Computed values

Task: estimate the r2SCAN result for the C54 TiSi₂ (011) twin boundary with P substituting for Si (solute coverage 0.88 nm⁻², axes a < b < c) (remark: the solute's site lies off the boundary plane).
Answer: shortest P-Si contact 2.46 Å, shortest P-Ti contact 2.50 Å, phosphorus solute charge by Bader partitioning -1.19 e and change in grain boundary normal expansion with respect to the clean boundary -0.01 Å

Task: estimate the PBEsol result for a pseudomorphic V film on Zn(0001) (remark: the same calculation in r2SCAN+rVV10 missed its lab check on wetting).
Answer: energy per atom to add ML 1, referenced to strain-free bulk metal (negative if wetting) 1.14 eV, energy per atom to add ML 2, referenced to strain-free bulk metal -0.02 eV, energy per atom to add ML 3, referenced to strain-free bulk metal 0.13 eV, formation energy of the first monolayer per unit area, from the bulk metal and the bare substrate 3.13 J/m² and first-monolayer subsurface energy relative to the surface overlayer, per atom (negative if burial is favoured) -0.60 eV

Task: estimate the PBEsol result for interstitial chlorine (Clᵢ) in Al₃Ti (I4/mmm) (tetragonal D0_22-ordered, space group I4/mmm (No. 139)) (remark: not checked against measurements; a host atom left its site as it relaxed).
Answer: E_f − E_f,min for Cl sites, Al-rich limit bounded by zero native defect formation energy 2.49 eV, E_f − E_f,min for Cl sites, Ti-rich limit bounded by zero native defect formation energy 2.70 eV and defect formation energy relative to the lowest-energy Cl site, with chemical potentials halfway between their extremes 2.38 eV

Q: What does HSE06 (relaxed in HSE06) give for oxygen interstitial defect in amorphous In-Ga-Zn oxide of metal composition In:Ga:Zn = 5:1:6 (peroxo site, q = 0 geometry: d(O–Ga) = 1.88 Å, d(O–Zn) = 1.98 Å, d(O′–Zn) = 1.98 and 2.01 Å, E_F = E_C, vs. ½O₂) (remark: a learned potential made the glass; not checked against measurements, and a related check on crystals missed; one site in one model)?
A: The formation energy of the defect in the 0 charge state is 0.61 eV.

Task: estimate the r2SCAN+rVV10 result for monoclinic ZrO₂, space group P21/c, with Y on 6.25% and Nb on 6.25% of cation sites (in-plane cell vectors of the polar phase's (001) plane scaled by +2% biaxial strain, own orientation of lowest energy, one special quasi-random Zr₂₈Y₂Nb₂O₆₄ cell).
Answer: effective coordination number of yttrium 6.7, average bond length l_av of Y 2.252 Å, effective coordination number of zirconium 6.6, average bond length l_av of Zr 2.139 Å, effective coordination number of niobium 6.3 and average bond length l_av of Nb 2.037 Å

Task: estimate the HSE06 on r2SCAN+rVV10 geometries result for antipolar orthorhombic (Pbca) HfO2 with W on 12.5% of the cation sites and compensating vacancies on 6.25% of the cation sites (stress-free, one quasi-random Hf26W4O64 cell) (remark: not checked against measurements).
Answer: relative energy with respect to the ferroelectric Pca2_1 phase 19.2 meV per formula unit

Task: estimate the HSE06 on r2SCAN geometries result for the (0001) I2 intrinsic stacking fault in CdS (P6₃mc) (3% tensile strain normal to the plane, including the work done against the constant normal stress) (remark: not checked against measurements).
Answer: fault energy per unit area 9.3 mJ/m²

Q: What does r2SCAN+rVV10//rev-vdW-DF2 give for the surface reaction AlH(CH₃)₂F(ads) + RuF₄(ads) → Al(CH₃)₂F(ads) + RuHF₄(ads) on Al-terminated RuAl(100) (remark: this method puts whole depositions too far uphill)?
A: The reaction energy with each species adsorbed separately is 0.62 eV.